The Si_C–Si_C complex in 4H-silicon carbide (No. 186) (4H polytype, charge +1, Cs symmetry, local vibrational mode: the highest of 3, in a phonon gap) was studied in r2SCAN meta-GGA, where its share of the mode's kinetic energy (on a nearby Si, the higher in share of 2 such) equals 0.23, its share of the mode's kinetic energy (on the defect's Si) equals 0.23, its share of the mode's kinetic energy (on a Si 2.16 Å from the defect's Si, the higher in share of 2 such) equals 0.16, its share of the mode's kinetic energy (on a nearby Si, the lower in share of 2 such) equals 0.11, its share of the mode's kinetic energy (on a Si 2.16 Å from the defect's Si, the lower in share of 2 such) equals 0.05 and its share of the mode's kinetic energy (on a Si 2.17 Å from the defect's Si) equals 0.04.
Al(CH₃)₂Cl adsorbed on the Al-terminated Al₃Ti(110) surface pre-covered by 8.6 Br nm⁻² (1.4 nm² surface supercell) was studied in rev-vdW-DF2 (remark: the surface itself rearranges; the layer rearranges into a lower form than its reference; may include a further rebuilding of the surface), where its longest Al-C bond length within the adsorbate equals 1.96 Å and its Al-Cl bond length within the adsorbate equals 2.16 Å.
the reaction Rh(hfac)(CO)2* → Rh(hfac)(CO)* + CO* on Rh(211) precovered with 1.1 hfac per nm² (1.78 nm² cell, hfac: hexafluoroacetylacetonate) was studied in optB88-vdW//rev-vdW-DF2 (remark: the same calculation in rev-vdW-DF2 missed its lab check on clean surfaces' barriers; it binds differently on the clean surface), where its energy of the transition state less that on the clean surface, both relative to the gas equals 0.50 eV.
an NbOI2-type monolayer of NbOFCl (F above, Cl below) (relaxed from a polar start) was studied in HSE06 on r2SCAN+rVV10 geometries (remark: not checked against measurements; another form is lower than the polar one), where its calculated band gap equals 1.59 eV.
Within r2SCAN+rVV10, the reaction ZnBr2* → ZnBr2(g) at the added Zn atom (originally bonded to 5 F) on ZnF2(110) with one added ZnF2 unit (1.65 nm² cell) (remark: not checked against measurements) is found to have a desorption energy of the etch product of 1.90 eV.
the N_O defect in a-In-Ga-Zn-O with a cation ratio of In:Ga:Zn = 1:1:4 (oxygen position formerly bound to gallium (1.83 Å), zinc (1.98 Å) and indium (2.05 Å)) was studied in DD-PBE0 (remark: a learned potential made the glass; not checked against measurements, and a related check on crystals missed; one site in one model; includes a lasting rearrangement of the glass), where its transition level below conduction band (+1/-1) equals 0.68 eV.
the gas-phase reaction CH3CH2NH2 → C2H4 + NH3 was studied in PBE0-D3(BJ) (remark: the same calculation in ωB97M-V missed its lab check on main-group barriers), where its activation enthalpy at 298 K (one step) equals 273.1 kJ/mol and its activation entropy at 298 K and 1 bar (one step) equals 1 J/(mol K).
Within HSE06 hybrid DFT, a Si vacancy with added 3 H near the interface of pseudomorphic Si0.75Ge0.25 on Si(001) (Si₀.₇₅Ge₀.₂₅ side of interface 1, d = 3.4 Å) (remark: one site in one model) is found to have a net spin moment (charge state 0) of 1 μB and a largest Hirshfeld spin of one atom, on Si (charge state 0) of 0.49 μB.